DFT results

Ga7CuSi8O28 (space group P1, triclinic)
functional: r2SCAN
largest atomic moment: 1.01 μB
magnetisation: 0.00 T
lead of parallel spins over the best other order: -6 meV per magnetic atom

Bi2Sr2Te5 (space group P-3m1, trigonal)
functional: rev-vdW-DF2
net moment: 0.00 μB per atom

Ir7Fe5 (space group Cmmm, orthorhombic), (041) face
functional: r2SCAN
work function: 4.84 eV

FeAl6Ge2 (space group P-62m)
functional: r2SCAN
volume: 15.8 Å³ per atom

Pt15RuSi8 (space group F-43m, cubic)
functional: PBEsol
bulk modulus: 236 GPa

HfSc5N5 (space group C2/m, monoclinic)
functional: HSE06
computed band gap: 0.00 eV

Bi2O2S (space group Pnnm, orthorhombic)
functional: HSE06
energy of formation: -0.89 eV per atom

Ru3CoCa2B4 (space group C2, monoclinic), (10-1) face, spin-unpolarized
functional: r2SCAN
work function: 4.32 eV

Sn2Ti5C3 (space group R-3m, rhombohedral)
functional: r2SCAN+rVV10
shear modulus: 118 GPa
Young's modulus: 285 GPa

Sr5Si3 (space group I4/mcm, tetragonal)
functional: r2SCAN
shear modulus: 24 GPa
Young's modulus: 58 GPa

ordered CdTe0.2Se0.8 (space group P3m1, trigonal), Ag interstitial
functional: r2SCAN+rVV10
volume that one added Ag atom takes up: 15.1 Å³
change of the cell's net moment with one Ag atom added: 0.00 μB

Be2ZnTe3 (space group Cc, monoclinic)
functional: r2SCAN
shear modulus: 36 GPa
Young's modulus: 88 GPa

Cr2K2O7 (space group C2/c, monoclinic)
functional: r2SCAN
net moment: 0.00 μB per atom

Mg15CaTe8S8 (space group C2, monoclinic), (10-1) face
functional: r2SCAN
surface energy: 0.65 J/m²

Os35DyTb18Si36 (space group C2, monoclinic)
functional: r2SCAN
density: 11.69 g/cm³
energy above competing phases: 29 meV/atom
states at Fermi level: 0.51 per eV per atom

Hf4MgN5 (space group I4/m, tetragonal), (001) face
functional: r2SCAN
remark: on (001), O next to Hf, H to N
energy of H2O's fragments side by side in r2SCAN: -0.98 eV